Calculated properties

| formula | space group | system | expt. | method | remark | energy of formation [eV per atom] |
|---|---|---|---|---|---|---|
| Ag2CdGeTe3S | P1 | P1 order with 50% unlike pairs | - | HSE06 | - | -0.29 |
| CdGe2O5 | P-1 | - | - | r2SCAN+rVV10 | doubtful: it includes the strain energy of another functional's geometry | -1.77 |
| Co2CrB4 | Immm | - | - | AM05 | doubtful: it includes the strain energy of another functional's geometry | -0.49 |
| Al2Au2Zn2Sr | R-3m | - | - | r2SCAN | - | -0.41 |
| Ga2AlAg3S6 | P31m | ordered P31m structure with 33% unlike-atom pairs | - | r2SCAN | - | -0.61 |
| SnSiNi6Ge4 | P6/mmm | - | - | PBEsol | - | -0.28 |
| SrBr2 | P63/mmc | - | SrBr2 (P4/n): formation enthalpy -717.97 kJ/mol (298 K) | r2SCAN | - | -2.37 |
| Co4FeMn5 | P4/mmm | - | - | rVV10 | doubtful: it includes the strain energy of another functional's geometry | 0.02 |
| AlBi2SbTe6 | Pm | - | - | rVV10 | - | -0.20 |
| Au2Mg2Ca | I4/mmm | - | - | vdW-DF-C09 | - | -0.59 |
| VCu3SSe3 | R3m | - | - | HSE06 | - | -0.64 |
| Al6Zn6Y2La | Fmmm | - | - | PET-OMat-S (machine-learned potential) | - | -0.43 |
| HgPbTe2 | P4/mmm | - | - | PBEsol | - | -0.03 |
| CdMg2Ge4O7 | R3m | - | - | PBEsol | - | -1.34 |
| TaIr2Al5 | I4/mmm | - | - | r2SCAN | - | -0.66 |
| Al3Zn3Ta2 | Pmmm | - | - | r2SCAN | - | -0.21 |